DFT results

Task: estimate the r2SCAN meta-GGA result for Si3As2O9 (I-43m).
Answer: E_form -2.38 eV/atom